First-principles data

KSrMnO3 (space group Cmce) was studied in PBE+U, where its volume equals 16.8 Å³ per atom.
Within PET-OMAD-S (machine-learned potential), MoN3Zr2 (space group P-3m1) is found to have a volume of 11.1 Å³ per atom.
Within PBEsol, AsGaInSb (space group Cm) is found to have a volume of 28.7 Å³ per atom.
SnCd3Se2Te2 (space group C2/m) (+1% biaxial strain in the (001) plane) was studied in PET-OMAD-S (machine-learned potential), where its volume equals 25.8 Å³ per atom.
Within PBEsol, Pb2S3SeZn2 (space group P3m1) is found to have a volume of 26.2 Å³ per atom.
Within PET-OMat-S (machine-learned potential), WNiP2 (space group P-3m1) is found to have a volume of 13.7 Å³ per atom.
GePb (space group P6_3mc) (at 4.5 GPa) was studied in PBE, where its volume equals 30.0 Å³ per atom.
C4GeSi6Sn (space group P1) was studied in PET-OMat-S (machine-learned potential), where its volume equals 13.9 Å³ per atom.
Within PBEsol, Al2Sb3Sc (space group P-6m2) is found to have a volume of 23.7 Å³ per atom.
WGeSi (space group Cm) was studied in PET-OMat-S (machine-learned potential), where its volume equals 14.5 Å³ per atom.
CuSn4 (space group Ccce) ((010) in-plane biaxial strain of +3%) was studied in PET-MAD-S 1.6 (machine-learned potential), where its volume equals 24.6 Å³ per atom.
Within SevenNet-0+D3(BJ) (machine-learned potential), ordered Ge0.25Si0.75O2 (space group P-4m2) (at 6 GPa) is found to have a volume of 17.3 Å³ per atom.